First-principles data

Calculations on Rh on Ni's site in amorphous Ni55W45 (mean over sites) with PBEsol on r2SCAN geometries (remark: not checked against measurements; a learned potential made the glass) yield a substitutional defect formation energy (bulk Rh and bulk Ni reservoirs) of 0.01 eV.
Calculations on Si-terminated IrSi(011) with one Ir atom 0.8 Å below the surface replaced by Ru (lattice constants ordered b < a < c) with r2SCAN+rVV10 on rescaled rev-vdW-DF2 geometries (remark: the same calculation in rev-vdW-DF2 missed its lab check on pure metals) yield an E$_{sub}$ (Ru replacing Ir, solid Ru and Ir as references) of 0.51 eV and a segregation energy ΔE$_{seg}$ referenced to a like site 3.5 Å beneath the surface (negative values favour this site) of 0.13 eV.
With RPBE on rescaled rev-vdW-DF2 geometries, we obtain for a single Ti_Rh defect on a site 2.2 Å under the stepped (211) surface of Rh (remark: the same calculation in rev-vdW-DF2 missed its lab check on pure metals) an E$_{sub}$ (Ti replacing Rh, solid Ti and Rh as references) of -2.65 eV and a segregation energy ΔE$_{seg}$ referenced to a like site 4.5 Å beneath the surface (negative values favour this site) of -0.47 eV.
Calculations on the Si-terminated CoSi$_{2}$(111) slab with one Zr atom substituted for Si in its uppermost atomic plane with RPBE on rescaled rev-vdW-DF2 geometries (remark: the same calculation in rev-vdW-DF2 missed its lab check on pure metals; the thin clean slab is slightly more stable with its upper planes slid) yield an E$_{sub}$ (Zr replacing Si, solid Zr and Si as references) of 0.04 eV and a segregation energy ΔE$_{seg}$ referenced to a like site 6.1 Å beneath the surface (negative values favour this site) of -0.45 eV.
Calculations on indium replacing one host atom in the outermost plane of the copper (110) surface with r2SCAN+rVV10 on rescaled rev-vdW-DF2 geometries (remark: the same calculation in rev-vdW-DF2 missed its lab check on pure metals) yield a substitutional incorporation energy (In source: gaseous InH$_{3}$ minus 3/2 H$_{2}$, Cu sink: crystalline Cu) of -2.99 eV and a segregation energy ΔE$_{seg}$ referenced to a like site 3.7 Å beneath the surface (negative values favour this site) of -1.31 eV.
Calculations on hydrogen replacing one silicon atom in the topmost atomic plane of the nickel/silicon-terminated (111) surface of NiSi (axes b < a < c, H sits at the side of the vacancy, whose formation is included) with BEEF-vdW on rescaled rev-vdW-DF2 geometries (remark: the same calculation in rev-vdW-DF2 missed its lab check on pure metals) yield a substitution energy (H taken from gaseous ½ H2, Si returned to solid Si) of 0.66 eV and a segregation energy ΔE$_{seg}$ referenced to a like site 4.9 Å beneath the surface (negative values favour this site) of -1.02 eV.
With r2SCAN+rVV10 on rescaled rev-vdW-DF2 geometries, we obtain for one bromine atom incorporated in delta-phase Ni$_{2}$Si at the nickel lattice site 4.4 Å below the (100) surface terminated by nickel (lattice constants ordered b < a < c) (remark: the same calculation in rev-vdW-DF2 missed its lab check on pure metals; the clean slab may be magnetic; metastable, as a structure with a displaced host atom lies over 1 eV lower) a ΔE$_{sub}$ for μ(Br) = E(HBr gas) − ½ E(H$_{2}$ gas) and μ(Ni) = E(FM solid Ni) of 5.98 eV.
With RPBE on rescaled rev-vdW-DF2 geometries, we obtain for Ag in place of one Co atom 4.3 Å below the Co/Si-terminated CoSi(100) surface (remark: the same calculation in rev-vdW-DF2 missed its lab check on pure metals; the clean slab may be magnetic) a substitution energy of Ag for Co relative to solid Ag and ferromagnetic bulk Co of 2.90 eV.
Calculations on Br substituting for one Si atom at a depth of 2.5 Å in Si-terminated tetragonal MoSi$_{2}$(112) with RPBE on rescaled rev-vdW-DF2 geometries (remark: the same calculation in rev-vdW-DF2 missed its lab check on pure metals) yield a Br_Si defect formation energy with chemical potentials fixed by gas-phase HBr minus ½ H$_{2}$ for Br and the elemental solid for Si of 4.20 eV and a segregation energy ΔE$_{seg}$ referenced to a like site 4.4 Å beneath the surface (negative values favour this site) of -0.11 eV.
Calculations on gallium replacing one host atom in the outermost plane of the ruthenium (10$\bar{1}$0) surface with rev-vdW-DF2 (remark: this method missed its lab check on pure metals) yield a substitutional incorporation energy (Ga source: gaseous GaH$_{3}$ minus 3/2 H$_{2}$, Ru sink: crystalline Ru) of -3.21 eV and a segregation energy ΔE$_{seg}$ referenced to a like site 4.6 Å beneath the surface (negative values favour this site) of -1.74 eV.
Calculations on Si-terminated TaSi$_{2}$(10$\bar{1}$2) with one Ta atom 3.3 Å below the surface replaced by C (C moves off-site on relaxation) with r2SCAN+rVV10 on rescaled rev-vdW-DF2 geometries (remark: the same calculation in rev-vdW-DF2 missed its lab check on pure metals; a host atom moved far off its site) yield an energy cost of replacing one tantalum atom by carbon, relative to gaseous CH$_{4}$ less 2 H$_{2}$ and to solid tantalum of 5.96 eV.
Calculations on Ru substituting for Cu in amorphous Cu$_{50}$Zr$_{50}$ (site-averaged) with PBEsol on r2SCAN geometries (remark: not checked against measurements; a learned potential made the glass) yield a substitutional defect formation energy (bulk Ru and bulk Cu reservoirs) of -0.48 eV.
Calculations on arsenic replacing one host atom in the outermost plane of the iridium (100) surface (As moves off-site on relaxation) with RPBE on rescaled rev-vdW-DF2 geometries (remark: the same calculation in rev-vdW-DF2 missed its lab check on pure metals; the real surface reconstructs, unlike this one) yield a substitutional incorporation energy (As source: gaseous AsH$_{3}$ minus 3/2 H$_{2}$, Ir sink: crystalline Ir) of -1.96 eV and a segregation energy ΔE$_{seg}$ referenced to a like site 3.8 Å beneath the surface (negative values favour this site) of -3.14 eV.
Calculations on Ru in place of one Ni atom in the top plane of the ferromagnetic Ni(100) surface with RPBE on rescaled rev-vdW-DF2 geometries (remark: the same calculation in rev-vdW-DF2 missed its lab check on pure metals) yield a substitution energy of Ru for Ni relative to solid Ru and ferromagnetic bulk Ni of 0.66 eV and a segregation energy ΔE$_{seg}$ referenced to a like site 5.2 Å beneath the surface (negative values favour this site) of 0.22 eV.
Calculations on silver incorporated at one Si lattice site 1.9 Å beneath the PtSi(011) surface (Si-terminated) (lattice constants ordered b < a < c) with r2SCAN+rVV10 on rescaled rev-vdW-DF2 geometries (remark: the same calculation in rev-vdW-DF2 missed its lab check on pure metals) yield an E$_{sub}$ (Ag replacing Si, solid Ag and Si as references) of 1.69 eV and a segregation energy ΔE$_{seg}$ referenced to a like site 5.1 Å beneath the surface (negative values favour this site) of 0.49 eV.
With BEEF-vdW on rescaled rev-vdW-DF2 geometries, we obtain for the Al-terminated RuAl(100) slab with one Zr atom substituted for Al in its uppermost atomic plane (remark: the same calculation in rev-vdW-DF2 missed its lab check on pure metals) an E$_{sub}$ (Zr replacing Al, solid Zr and Al as references) of -0.07 eV and a segregation energy ΔE$_{seg}$ referenced to a like site 5.8 Å beneath the surface (negative values favour this site) of -0.01 eV.